DFT results

compound; symmetry; system; method; remark; result; experiment
InGa6AlN8; P3m1; neutral N monovacancy (site 7 of 8), calculated in a cell of 48 atoms; HSE06; -; "calculated max. energy gap near EF 1.835 eV; calculated energy gap between occupied and unoccupied states 0.000 eV"; -
AgCd2GaSe4; I-42m; -; CAM-B3LYP; -; "calculated max. energy gap near EF 3.811 eV; calculated energy gap between occupied and unoccupied states 3.811 eV"; AgCd2GaSe4 (phase not stated): band gap 1.74 eV (77 K, approximate value)
In2Se5; P1; Bi dopant on a Se site (site 4 of 5), sublattice concentration 1/20; HSE06+D3(BJ); -; "calculated max. energy gap near EF 1.230 eV; calculated energy gap between occupied and unoccupied states 0.000 eV"; -
MgC2; P4_2/mnm; -; DD-r²SCANH; -; "calculated max. energy gap near EF 4.820 eV; calculated energy gap between occupied and unoccupied states 4.820 eV"; -
In4GaAl3P8; Cm; Tl substituting for Al (site 2 of 2), 1 in 6; HISS; -; "calculated max. energy gap near EF 2.281 eV; calculated energy gap between occupied and unoccupied states 2.281 eV"; -
Sn3PtSSe7; P1; Cl dopant on a Se site (site 7 of 7), sublattice concentration 1/14; rev-vdW-DF2; -; "calculated max. energy gap near EF 0.225 eV; calculated energy gap between occupied and unoccupied states 0.000 eV"; -
Mg3Zn5S5Se3; P3m1; -; HSE06; -; "calculated max. energy gap near EF 2.639 eV; calculated energy gap between occupied and unoccupied states 2.639 eV"; -
In2GaAl2N5; I-4m2; neutral Al antisite on the Ga site, calculated in a cell of 50 atoms; PBEsol; -; "calculated max. energy gap near EF 0.991 eV; calculated energy gap between occupied and unoccupied states 0.991 eV"; -
FrNaH2; P4/nmm; neutral H monovacancy (4-fold site), calculated in a cell of 32 atoms; HSE06; -; "calculated max. energy gap near EF 2.218 eV; calculated energy gap between occupied and unoccupied states 0.845 eV; total spin moment per cell 1 μ_B; largest single-site spin moment (m_max) 0.014 μ_B"; -
In4P3As; P3m1; -; r²SCAN; -; "calculated max. energy gap near EF 0.706 eV; calculated energy gap between occupied and unoccupied states 0.706 eV"; -
Ga4Al11SiP4Sb12; Cm; -; HSE06; -; "calculated max. energy gap near EF 0.806 eV; calculated energy gap between occupied and unoccupied states 0.000 eV"; -
HfSe5; Cmcm; neutral Se monovacancy (6-fold site), calculated in a cell of 36 atoms; HSE06+D3(BJ); -; "calculated max. energy gap near EF 1.070 eV; calculated energy gap between occupied and unoccupied states 1.070 eV"; -
CsScHgF6; P312; neutral O interstitial, calculated in a cell of 27 atoms; HSE06; -; "calculated max. energy gap near EF 4.736 eV; calculated energy gap between occupied and unoccupied states 4.736 eV"; -
ZrSn4S4Se6; P3m1; -; DD-r²SCANH; -; "calculated max. energy gap near EF 1.307 eV; calculated energy gap between occupied and unoccupied states 1.307 eV"; -
Al2PAs; P3m1; Si dopant on an Al site (site 5 of 8), sublattice concentration 1/32; r²SCAN; doubtful: the moment doesn't fit the electron count, so bands are partly filled on this k-mesh; "calculated max. energy gap near EF 0.882 eV; calculated energy gap between occupied and unoccupied states 0.000 eV"; -
Sr2GeTe4; Ama2; -; LDA; -; "calculated max. energy gap near EF 0.564 eV; calculated energy gap between occupied and unoccupied states 0.564 eV"; -